Calculated properties

At the PET-OMAD-S (machine-learned potential) level, the (1 0 0) Ga2AlAs2Sb surface in Imm2 (thickness t = 8.4 Å) shows a surface energy per unit area of 0.6 J/m².